Simulation summary

formula & symmetry & functional & result \\
\hline
orthorhombic CuMgO2 & Cmme & DFT-PBEsol & D(E) averaged from about 0.4 eV below to about 0.4 eV above E_F 0.276 states/eV per atom \\
orthorhombic CuTi4AgPt4 & Pmm2 & MS-PBEl & D(E) averaged from about 0.4 eV below to about 0.4 eV above E_F 0.864 states/eV per atom \\
stannite MnCu2GeSe4 & - & DFT-PBEsol & D(E) averaged from about 0.4 eV below to about 0.4 eV above E_F 0.228 states/eV per atom; spin polarisation in the vicinity of the Fermi level 13.47 %; isotropic shear modulus μ (Hill approximation) 22.12 GPa; E_VRH 59.76 GPa; elastic stiffness c11 84.95 GPa; elastic stiffness c12 61.77 GPa \\
Sc6NiPd2Zn3 & Cmmm & DFT (r2SCAN) & D(E) averaged from about 0.4 eV below to about 0.4 eV above E_F 0.646 states/eV per atom; isotropic shear modulus μ (Hill approximation) 46.27 GPa; E_VRH 119.9 GPa; ω_max(Γ) of the simulation cell 257.5 cm⁻¹; energy of mixing ΔE_mix (reference states: Sc2PdZn and Sc2NiZn, both in space group P4/mmm) 6.971 meV per atom; Poisson's ratio (Voigt–Reuss–Hill average) 0.296 \\
tetragonal AgSrF4 & I4/mcm & SOGGA & D(E) averaged from about 0.4 eV below to about 0.4 eV above E_F 0.450 states/eV per atom \\
InGaAlSbP4 & Pm & WC & D(E) averaged from about 0.4 eV below to about 0.4 eV above E_F 0.156 states/eV per atom \\
monoclinic ordered Sn0.4Si0.1Ge0.5 & Cm & DFT (LDA) & D(E) averaged from about 0.4 eV below to about 0.4 eV above E_F 0.070 states/eV per atom \\
monoclinic La10PN & P2/m & hybrid DFT (HSE06) & D(E) averaged from about 0.4 eV below to about 0.4 eV above E_F 0.991 states/eV per atom \\
monoclinic AlPt2Lu2 & C2/m & HISS & D(E) averaged from about 0.4 eV below to about 0.4 eV above E_F 0.457 states/eV per atom \\
orthorhombic Rh2LiSi & Immm & DFT-PBEsol & D(E) averaged from about 0.4 eV below to about 0.4 eV above E_F 0.257 states/eV per atom; ω_max(Γ) of the simulation cell 504.0 cm⁻¹ \\
orthorhombic ordered Co2Hf0.5Zr0.5Ge2 & Cmmm & LAK & D(E) averaged from about 0.4 eV below to about 0.4 eV above E_F 0.525 states/eV per atom \\
Cd3HgSb4As4 & R3m & rSCAN & D(E) averaged from about 0.4 eV below to about 0.4 eV above E_F 0.371 states/eV per atom \\